First-principles data

According to r²SCAN+rVV10, C10H10CdI2N10 in P-1 has a 4d orbital population per Cd atom (occupied states) of 10, a centroid of the occupied Cd 4d PDOS (E_VBM = 0) of -7.31 eV, a 2p orbital population per C atom (occupied states) of 2.4, a centroid of the occupied C 2p PDOS (E_VBM = 0) of -5.71 eV, a 2p orbital population per N atom (occupied states) of 3.5 and a centroid of the occupied N 2p PDOS (E_VBM = 0) of -5.01 eV.

According to r2SCAN meta-GGA, Si3 Ti1 V4 in I4/mcm has a magnitude of CQ(V) of 1.19 MHz and a highest V NQR frequency of 0.253 MHz.

At the r2SCAN meta-GGA level, Te4 V3 in C2/m shows a ρλ along the worst axis of 59.9 ×10⁻¹⁶ Ω m² and a transport spin polarisation of 84 %.

At the r2SCAN meta-GGA level, Ir1 La6 Ru2 in C2/m shows an electric field gradient Vzz at Ru of 12.5 ×10²¹ V/m², an asymmetry parameter η of the Ru EFG tensor of 0.20, a magnitude of CQ(Ru) of 139 MHz and a highest Ru NQR frequency of 41.2 MHz.

At the r2SCAN meta-GGA level, V3Mn4Co in P4/mmm shows an enthalpy of formation of -0.20 eV/atom.

At the r²SCAN+rVV10 level, Al1 Ta2 Te4 in P21/c (remark: metallic, and in good metals electrons carry most of the heat) shows a ratio of bulk to shear moduli (K/G) of 1.51, a compressional wave velocity of 3.08 km/s, a transverse sound velocity of 1.83 km/s, an average elastic wave velocity vm of 2.02 km/s, a Debye temperature of 202 K and an amorphous limit of the lattice thermal conductivity of 0.42 W/m-K.

According to r2SCAN meta-GGA, La2ScPt3Al4 in P-4m2 has a V/N of 20.6 Å^3/atom.

At the r2SCAN meta-GGA level, Ag1 Au4 Zn10 in R-3m shows a CIE L* of 90, a CIELAB red-green coordinate a* of -4, a colour coordinate b* of 9 and a colour coordinate C* (CIELAB) of 10.